Calculated properties

Within PBE0-D3(BJ) on r2SCAN+rVV10 geometries, one He atom in densified amorphous SiO2 (at one cell's bottleneck, in a ring of 8 Si and 8 O atoms, centred 1.91 Å from the nearest atom of the undisturbed glass, closest contact He to O 2.16 Å) (remark: not checked against measurements; the glass is a bond-switching model) is found to have a percolation barrier for permeation through the glass, measured from the free gas of 0.50 eV and an overall diffusion barrier along the optimal minimum-energy path (MEP) through the glass, referenced to the lowest-energy site of 0.55 eV.